Simulation summary

r2SCAN+rVV10 gives the etch step (*Si)SiCl3 + H2O(g) → *SiH + SiCl3(OH)(g) (H2O breaking the last Si-Si back bond; once the site has reacted with 2 Cl2) on silicon (100) surface in the 2×1 reconstruction with one chlorine atom at each end of every dimer (1.18 nm² cell) (remark: not checked against measurements; includes the strain of a crowded layer) an E_ads of the reactant (negative if bound) of -0.20 eV.
HSE06 on r2SCAN+rVV10 geometries gives dual cation-doped m-Hf0.5Zr0.5O2 (P21/c) with La on 6.25% and Gd on 6.25% of cation sites and charge-compensating vacancies on 3.12% of O sites (stress-free, one quasi-random Hf14Zr14La2Gd2O62 cell) (remark: not checked against measurements; 4f levels left out) a calculated bandgap (counting any defect levels) of 4.95 eV.